DFT results

tetragonal Ba₂NbO₄ in I4/mmm / r²SCAN / RMS Fermi velocity v_F,rms 4.00 10⁵ m/s / plasma frequency ω_p along a 3.35 eV / plasma frequency ω_p along b 3.35 eV / ω_p (E ∥ c) 0.49 eV
rhombohedral Au₅Sn₄Sb in R-3m / r²SCAN / RMS Fermi velocity v_F,rms 11.63 10⁵ m/s / plasma frequency ω_p along a 8.37 eV / plasma frequency ω_p along b 8.37 eV / ω_p (E ∥ c) 7.71 eV
tetragonal YCu₄Si₃ in P4/mmm / r²SCAN / RMS Fermi velocity v_F,rms 8.37 10⁵ m/s / plasma frequency ω_p along a 6.40 eV / plasma frequency ω_p along b 6.40 eV / ω_p (E ∥ c) 5.27 eV
monoclinic Co₅Ga in C2/m / r²SCAN / RMS Fermi velocity v_F,rms 4.40 10⁵ m/s / plasma frequency ω_p along a 5.92 eV / plasma frequency ω_p along b 5.94 eV / ω_p (E ∥ c) 5.32 eV
ZrTi3C4 in Cmmm / r²SCAN / RMS Fermi velocity v_F,rms 6.44 10⁵ m/s / plasma frequency ω_p along a 3.52 eV / plasma frequency ω_p along b 3.62 eV / ω_p (E ∥ c) 3.44 eV
hexagonal Nb₄Ni₃ in P6/mmm / r²SCAN / RMS Fermi velocity v_F,rms 3.75 10⁵ m/s / plasma frequency ω_p along a 3.32 eV / plasma frequency ω_p along b 3.32 eV / ω_p (E ∥ c) 6.02 eV
monoclinic TiTe₃ in P2₁/m / r²SCAN / RMS Fermi velocity v_F,rms 6.79 10⁵ m/s / plasma frequency ω_p along a 6.07 eV / plasma frequency ω_p along b 2.80 eV / ω_p (E ∥ c) 1.28 eV / average in-plane plasma frequency (r2SCAN) 4.72 eV
orthorhombic Sc₃TiN₄ in Cmmm / r²SCAN / RMS Fermi velocity v_F,rms 7.15 10⁵ m/s / plasma frequency ω_p along a 4.65 eV / plasma frequency ω_p along b 4.63 eV / ω_p (E ∥ c) 4.77 eV